Computed values

| crystal | space group | case | method | distance between the B-As neighbours that the load stretches most (at 12.5% tensile strain) [Å] | distance between the B-As neighbours that the load stretches most (at 15% tensile strain) [Å] | distance between the B-As neighbours that the load stretches most (at 17.5% tensile strain) [Å] | distance between the B-As neighbours that the load stretches most (at 20% tensile strain) [Å] | distance between the B-As neighbours that the load stretches most (at 22.5% tensile strain) [Å] | distance between the B-As neighbours that the load stretches most (at 25% tensile strain) [Å] |
|---|---|---|---|---|---|---|---|---|---|
| BAs | F-43m | under a constant hydrostatic pressure of 8 GPa, in tension along [100], other stresses relaxed, stress and strain counted from the hydrostatic state | r2SCAN | 2.101 | 2.118 | 2.135 | 2.154 | 2.172 | 2.192 |